DFT results

A 2D form of ordered SnS₀.₅Se₁.₅ (space group Pc) (2-layer-thick film) was studied in rev-vdW-DF2 (remark: doubtful), where its electron band mass equals 0.33 m_e.

Within GGA-PBEsol, Mg1 Mn1 Mo2 N4(11-20) surface (space group P-3m1) (slab thickness = 5.7 Å) is found to have a surface energy γ of 2.92 J m⁻².

NaLi5Cl4Br2 (space group C2/m) was studied in GGA-PBEsol, where its average distance from Li to its 6 nearest neighbors equals 2.628 Å and its average distance from Na to its 6 nearest neighbors equals 2.748 Å.

Within GGA-PBE, As3 Ga5 In1 P3(10-10) surface (space group P31m) (slab thickness = 12.0 Å) is found to have a mean nearest-neighbour distance of 2.407 Å, a film thickness (nucleus to nucleus) of 11.02 Å and a minimum atomic pair distance r_min of 2.328 Å.

Within rVV10, a 2D form of Nb1 Sb1 Se4 (space group P2/m) (2-layer-thick film) is found to have an electron work function of 5.35 eV.

Within GGA-PBEsol, beta-tin elemental silicon(0 0 1) surface (space group I4₁/amd) (slab thickness = 12.4 Å) is found to have a surface energy γ of 1.19 J m⁻². Measurements on Si (Fd-3m) find a surface energy of 1.24 J/m².

Within GGA-PBE, a 2D form of vanadium(IV) selenide (VSe₂) is found to have an electron work function of 5.00 eV.

Within RPBE+D3, a neutral Ge vacancy (4-fold site) in SnSi4C3Ge2 (space group P3m1) (30-atom cell, from the pure elements) (remark: doubtful: it includes the strain energy of another functional's geometry) is found to have an E_form of -0.35 eV.

YSc2N3 (space group Cmcm) was studied in MACE-MPA-0 (machine-learned potential), where its V/N equals 12.7 Å^3/atom.

Pt4 Ru1 (space group I4/mmm) was studied in GGA-PBE, where its heat of formation equals -0.01 eV/atom.

Within MEAM (force field), Al1 Mg1 (space group Pmma) is found to have a highest zone-center phonon frequency of the computed cell of 298.4 1/cm and an enthalpy of mixing ΔH_mix with respect to pure P63/mmc magnesium and P63/mmc aluminum of -17.34 meV atom⁻¹.

Within r2SCAN+D4, a 2D form of indium(II) selenide (InSe) is found to have an electron band mass of 0.20 m_e.